Calculated properties

According to ωB97M-V/SMD//B3LYP-D4, the aqueous cleavage of the Hf-O bond of Hf(OH)3-OZr(OH)3 (a cluster model of doped or mixed HfO2) by F⁻ (extra explicit H2O: 3, etchant: 1 mol/L, path: alternative to lowest found, mechanism: metal binds incoming group first) (remark: this method missed its lab check; the metal has fewer neighbors than in many solids, so may react far more easily than its film; the metal may hold too few waters; ωB97M-V's barriers on metals are below measured ones; forms with a further bridge, which can be much lower, were left out) has a Gibbs energy barrier at 25 °C (largest rise from the reactants or any minimum reached first) of 60.9 kJ/mol.
At the ωB97M-V/SMD//B3LYP-D4 level, Si nitride Si-N bond cleavage by NH2O⁻ (Si(NHSiH3)3-NH2 cluster, aqueous phase) (extra explicit waters: 3, etchant: 1 M, mechanism: associative) (remark: this method missed its lab check; a lower path may exist; ωB97M-V's Si-N barriers are far below those from measured etch rates) shows a Gibbs energy barrier at 25 °C (largest rise from the reactants or any minimum reached first) of 65.0 kJ/mol, a log10 of the Eyring rate per bond in s⁻¹ (25 °C, 1 mol/L of etchant) of 1.4 and a log10 of the second-order Eyring rate constant per bond in L mol⁻¹ s⁻¹ (25 °C, dilute limit) of 1.4.
At the ωB97M-V/C-PCM//B3LYP-D4 level, the hydrolytic cleavage of the Si-O bond in aqueous Si(CH3)(OH)2-OSiH3 (a cluster representing a low-k OSG dielectric) (model with 3 extra explicit waters, reacting associatively in pure water) (remark: this method missed its lab check) shows a Gibbs energy barrier at 25 °C (largest rise from the reactants or any minimum reached first) of 113.4 kJ/mol and a log10 of the Eyring rate per bond in s⁻¹ (25 °C, in pure water) of -7.1.
According to LC-ωPBE-D3(BJ)/SMD//B3LYP-D4, Ge–H bond cleavage in GeF3-H by HF in aqueous solution (extra explicit waters: 3, etchant: 1 M, mechanism: associative) (remark: this method missed its lab check; ωB97M-V's barriers for Ge and SiGe are far above those from measured etch rates) has a Gibbs energy barrier at 25 °C (largest rise from the reactants or any minimum reached first) of 88.4 kJ/mol and a log10 of the Eyring rate per bond in s⁻¹ (25 °C, 1 mol/L of etchant) of -2.7.
According to ωB97M-V/C-PCM//B3LYP-D4, aqueous-phase oxidation by H2SO5 of the Si-H bond in silicon modeled as a Si(SiH3)3-H cluster (3 extra explicit H2O, preassociated etchant at 1 mol/L, concerted oxidation) (remark: this method missed its lab check; B3LYP-D4 and ωB97M-V disagree, so the saddle may be misplaced; probably too high, as this functional overestimates saddles with a long O-O bond) has a Gibbs energy barrier at 25 °C (largest rise from the reactants or any minimum reached first) of 148.9 kJ/mol and a log10 of the Eyring rate per bond in s⁻¹ (25 °C, 1 mol/L of preassociated etchant) of -13.3.
According to LC-ωPBE-D3(BJ)/SMD//B3LYP-D4, the aqueous cleavage of the Si-Cl bond of Si(OSiH3)2(OH)-Cl (a cluster model of SiO2 with leftover Cl) by HF (extra explicit waters: 3, etchant: 1 M, mechanism: direct (no adduct), path: alternative to the lowest found) (remark: this method missed its lab check) has a Gibbs energy barrier at 25 °C (largest rise from the reactants or any minimum reached first) of 51.5 kJ/mol.
At the DLPNO-CCSD(T)/CBS//B3LYP-D4 plus ωB97M-V/SMD solvation level, Si-Si oxidation in the SiH2(OH)-SiH2F silicon cluster model by H2O2(aq) (3 additional explicit water molecules, 1 M etchant, stepwise oxidation, alternative to the lowest pathway found) (remark: this method missed its lab check) shows a Gibbs energy barrier at 25 °C (largest rise from the reactants or any minimum reached first) of 98.0 kJ/mol.
At the ωB97M-V/SMD//B3LYP-D4 level, H3PO4-induced splitting of Si(OSiH3)(OH)2-OSiH3 (SiO2 model cluster) at its Si–O bond under aqueous conditions (extra explicit waters: 3, etchant: 1 M, mechanism: associative) (remark: this method missed its lab check) shows a Gibbs energy barrier at 25 °C (largest rise from the reactants or any minimum reached first) of 69.4 kJ/mol, a log10 of the Eyring rate per bond in s⁻¹ (25 °C, 1 mol/L of etchant) of 0.6 and a log10 of the second-order Eyring rate constant per bond in L mol⁻¹ s⁻¹ (25 °C, dilute limit) of 0.6.
At the DLPNO-CCSD(T)/CBS//B3LYP-D4 plus ωB97M-V/SMD solvation level, H3PO4-mediated Si–N bond cleavage in the SiF3-NHSiH3 cluster model of SiN_x in water (3 extra explicit H2O, [etchant] = 1 M, associative alternative to the lowest pathway found) (remark: this method missed its lab check; rough, as a constrained structure stands in for a saddle; ωB97M-V's Si-N barriers are far below those from measured etch rates) shows a Gibbs energy barrier at 25 °C (largest rise from the reactants or any minimum reached first) of 39.4 kJ/mol.
At the ωB97M-V/C-PCM//B3LYP-D4 level, the aqueous oxidation of the Si-C bond of Si(OSiH3)3-CH3 (a cluster model of a low-k organosilicate) by peracetic acid (3 additional explicit water molecules, 1 M etchant, stepwise oxidation) (remark: this method missed its lab check; probably too high, as this functional overestimates saddles with a long O-O bond) shows a Gibbs energy barrier at 25 °C (largest rise from the reactants or any minimum reached first) of 181.0 kJ/mol and a log10 of the Eyring rate per bond in s⁻¹ (25 °C, 1 mol/L of etchant) of -18.9.
According to LC-ωPBE-D3(BJ)/SMD//B3LYP-D4, Si-C cleavage by HF2⁻(aq) in Si(OH)3-C(SiH3)3 (cluster model for SiC or SiCO) (extra explicit waters: 3, etchant: 1 M, mechanism: associative) (remark: this method missed its lab check) has a Gibbs energy barrier at 25 °C (largest rise from the reactants or any minimum reached first) of 102.0 kJ/mol and a log10 of the Eyring rate per bond in s⁻¹ (25 °C, 1 mol/L of etchant) of -5.1.
At the LC-ωPBE-D3(BJ)/SMD//B3LYP-D4 level, the aqueous cleavage of the Si-Si bond of Si(SiH3)F2-SiH3 (a cluster model of silicon) by HF2⁻ with NH4⁺ (3 further explicit waters, etchant at 1 mol/L, its parts already together, an alternative to the lowest path found, associative path) (remark: this method missed its lab check; rough, as a constrained structure stands in for a saddle) shows a Gibbs energy barrier at 25 °C (largest rise from the reactants or any minimum reached first) of 89.8 kJ/mol.
At the ωB97M-V/SMD//B3LYP-D4 level, the breaking of the silicon-silicon bond in Si(OH)2F-SiH3 (a molecular model of silicon) by HF under aqueous conditions (extra explicit waters: 3, etchant: 1 M, mechanism: associative) (remark: this method missed its lab check) shows a Gibbs energy barrier at 25 °C (largest rise from the reactants or any minimum reached first) of 81.6 kJ/mol, a log10 of the Eyring rate per bond in s⁻¹ (25 °C, 1 mol/L of etchant) of -1.5 and a log10 of the second-order Eyring rate constant per bond in L mol⁻¹ s⁻¹ (25 °C, dilute limit) of -1.5.
At the PBE0-D3(BJ)/SMD//B3LYP-D4 level, the aqueous cleavage of the Sn-O bond of Sn(OH)3-OSn(OH)3 (a cluster model of SnO2) by HF (3 further explicit waters, etchant at 1 mol/L, a path on which the metal first binds the new group) (remark: this method missed its lab check; the metal has fewer neighbors than in many solids, so may react far more easily than its film; the metal may hold too few waters; ωB97M-V's barriers on metals are below measured ones; forms with a further bridge, which can be much lower, were left out) shows a Gibbs energy barrier at 25 °C (largest rise from the reactants or any minimum reached first) of 43.9 kJ/mol and a log10 of the Eyring rate per bond in s⁻¹ (25 °C, 1 mol/L of etchant) of 5.1.
According to DLPNO-CCSD(T)/CBS//B3LYP-D4 plus ωB97M-V/SMD solvation, the aqueous cleavage of the Si-H bond of Si(OSiH3)3-H (a cluster model of silicon's native oxide) by water (model with 3 extra explicit waters, reacting associatively in pure water) (remark: this method missed its lab check) has a Gibbs energy barrier at 25 °C (largest rise from the reactants or any minimum reached first) of 124.2 kJ/mol and a log10 of the Eyring rate per bond in s⁻¹ (25 °C, in pure water) of -9.0.
At the ωB97M-V/C-PCM//B3LYP-D4 level, the aqueous reaction of H2O2 with GeH2(GeH3)-GeH3 (a model cluster for germanium) that oxidizes the Ge–Ge bond (3 additional explicit water molecules, 1 M etchant, single-step oxidation) (remark: this method missed its lab check; B3LYP-D4 and ωB97M-V disagree, so the saddle may be misplaced; probably too high, as this functional overestimates saddles with a long O-O bond; ωB97M-V's barriers for Ge and SiGe are far above those from measured etch rates) shows a Gibbs energy barrier at 25 °C (largest rise from the reactants or any minimum reached first) of 179.6 kJ/mol and a log10 of the Eyring rate per bond in s⁻¹ (25 °C, 1 mol/L of etchant) of -18.7.